DFT results

Task: estimate the MACE-MPA-0+D3(BJ) (machine-learned potential) result for Sn2CO2 (space group I-4m2) (remark: doubtful: the cell is unstable against strain in DFT).
Answer: K$_{0}$ 85 GPa

Task: estimate the PBE+D3(BJ) result for SnSSe (space group P$\bar{3}$m1).
Answer: Voigt–Reuss–Hill shear modulus 21.26 GPa, Hill Young's modulus E$_{H}$ 52.98 GPa, c$_{11}$ 113.1 GPa, c$_{12}$ 30.97 GPa and c$_{13}$ 15.41 GPa

Task: estimate the DFT (PBE) result for Ga2Al3As4Sb (space group R3m).
Answer: calculated band-gap energy 0.0 eV

Task: estimate the LDA (VWN) result for calcium magnesium oxide (CaMgO$_{2}$) (space group Fd$\bar{3}$m) (remark: doubtful: it includes the strain energy of another functional's geometry).
Answer: relative energy E$_{rel}$ (reference: P4/mmm ordering) -77.41 meV atom⁻¹

Q: What does non-SCC DFTB (tight binding) give for 2H-silicon carbide (starting from the wurtzite structure)?
A: The c$_{44}$ is 163.2 GPa and the relative total energy (P63mc phase taken as zero) is 10.78 meV atom⁻¹.

Task: estimate the r²SCANh result for clinosafflorite (cobalt diarsenide) (remark: doubtful: the step to a band edge, which was taken from another method's bands, may not hold here).
Answer: calculated minimum vertical band gap 0.758 eV
Experiment gives it a band gap of 0.35 eV (thermal gap, approximate).

Q: What does DFT (PBEsol) give for Sn$_{3}$Ge$_{5}$ (space group P3m1)?
A: The cell volume per atom is 27 A^3/atom.

Task: estimate the DFT (PBEsol) result for yttrium oxytelluride (Y$_{2}$O$_{2}$Te) (space group I4/mmm) (ε$_{biax}$ = +1% in the (001) plane).
Answer: frequency of the lowest Γ-point optical mode (negative values denote imaginary frequencies) 66.90 cm⁻¹, mean clamped-ion dielectric constant 7.379, direction-averaged n(0) 2.716 and optical anisotropy Δn (n$_{e}$ − n$_{o}$) -0.422